{"compound": "gas-phase dissociative electron attachment e⁻ + VCp2 → VCp⁻ + Cp", "method": "PBE0-D3(BJ)//ωB97X-D3(BJ)", "remark": "not checked against measurements; a ground state's spin is unsure", "thermochemical threshold at 0 K [eV]": 4.56}